First-principles data

Re at the Σ5 (001) twist grain boundary in bcc Mo, one solute atom per 0.99 nm² | PBEsol (remark: only its sign in r2SCAN was checked against measurements) | Rice-Wang change in cleavage work per impurity atom (negative when embrittling), impurity left in place on cleavage 0.44 eV